Task: estimate the DFT (r2SCAN) result for amorphous Hf0.6Ga0.4O1.1N0.47/4H-SiC (remark: a learned potential made the glass).
Answer: density of the dielectric 7.846 g/cm^3 and insulator's high-frequency relative permittivity ε_∞ 4.550

Q: What does DFT (r2SCAN) give for amorphous BeTiO3 on Si (remark: a learned potential made the glass; this method failed its lab check)?
A: The density of the dielectric is 3.005 g/cm^3 and the insulator's high-frequency relative permittivity ε_∞ is 3.863.

Q: What does DFT (r2SCAN) give for amorphous In0.8Mg0.2O1.4/GaN (remark: a learned potential made the glass)?
A: The density of the dielectric is 6.201 g/cm^3 and the insulator's high-frequency relative permittivity ε_∞ is 4.276.

Q: What does DFT (r2SCAN) give for amorphous MgTiO3/GaN (remark: a learned potential made the glass)?
A: The density of the dielectric is 3.357 g/cm^3 and the insulator's high-frequency relative permittivity ε_∞ is 3.924.